First-principles data

H2 adsorbed on a full inhibitor layer of trimethoxy(phenyl)silane (bound by SiPh(OMe)3 + H* → SiC8H11O2* + CH4O; 2.1 per nm²) on amorphous SiO<sub>2</sub> surface bearing 4.1 OH groups per nm² (1.45 nm² cell) was studied in transition-state theory on ωB97M-V//r²SCAN+rVV10 (remark: r2SCAN+rVV10 missed its lab check on layers' densities and losses; one patch of a glass that a learned potential made; the slab has a lower form), where its log10 of the molecular desorption rate constant in s⁻¹ at 150 °C equals 12.4, its log10 of the molecular desorption rate constant in s⁻¹ at 250 °C equals 12.3, its log10 of the molecular desorption rate constant in s⁻¹ at 350 °C equals 12.3 and its log10 of the molecular desorption rate constant in s⁻¹ at 450 °C equals 12.2.